Calculated properties

1. diamond cubic Si, substitutional Ag, charge -1, spin 1, about C3v symmetry, nucleus: Si with 4 Si at 2.36 Å, 7.69 Å from the atom with the most spin, mean of 6 alike: DD-PBE0 on HSE06 geometries (remark: the ground state is unsure; the isotropic part lacks core polarization) isotropic HFCC of ²⁹Si -4.48 MHz, anisotropic part b of the silicon-29 hyperfine interaction (where A∥ = a + 2b) -0.99 MHz
2. α-quartz SiO<sub>2</sub>, substitutional Hf on the Si site paired with a vacant O site, charge -1, spin 1/2, about C1 symmetry, nucleus: Si with 3 O at 1.68 Å and 1 Hf at 2.62 Å, 2.62 Å from the atom with the most spin: HSE06 (remark: a lower, rearranged state exists; the isotropic part lacks core polarization) isotropic HFCC of ²⁹Si 74.8 MHz, anisotropic part b of the silicon-29 hyperfine interaction (where A∥ = a + 2b) -9.68 MHz
3. zinc-blende SiC, native Si interstitial, 3C polytype, charge +1, spin 1/2, about Cs symmetry, nucleus: Si with 4 C at 1.80 to 1.93 Å and 1 Si at 2.32 Å, 2.32 Å from the atom with the most spin: HSE06 (remark: this charge is never the stable one; the state is in doubt; the isotropic part lacks core polarization) isotropic HFCC of ²⁹Si -41.5 MHz, anisotropic part b of the silicon-29 hyperfine interaction (where A∥ = a + 2b) -0.34 MHz
4. beta-Si<sub>3</sub>N<sub>4</sub>, substitutional Cr on the Si site, charge -1, spin 3/2, about Cs symmetry, nucleus: Si with 4 N at 1.68 to 1.76 Å, 3.0 Å from the atom with the most spin, mean of 2 alike: PBEsol on HSE06 geometries (remark: the isotropic part lacks core polarization) isotropic HFCC of ²⁹Si -6.79 MHz, anisotropic part b of the silicon-29 hyperfine interaction (where A∥ = a + 2b) -0.75 MHz